dielectric-dependent PBE0 gives a-Ga0.6Nb0.4O1.9 on a GaN substrate (remark: a learned potential made the glass) a theoretical insulator bandgap E_g of 5.675 eV.
r2SCAN predicts that Ge in hcp Co at 550 K has a free energy change per solute atom on segregation from the bulk to grain boundaries of -0.097 eV, an E_seg,min of -0.168 eV and a volume misfit of the solute atom of 2.896 Å^3.
r2SCAN gives CuTi/a-HfO2 (remark: a learned potential made the glass; this method failed a lab check: effective work function on HfO₂) a WF_eff of 3.696 eV.
r2SCAN+rVV10 predicts that CuS(0001) [P63/mmc] grown on Ca3VN3(010) [Cmcm] has a minimum atom–atom distance between film and substrate of 2.73 Å and an interface dipole potential of 3.20 eV.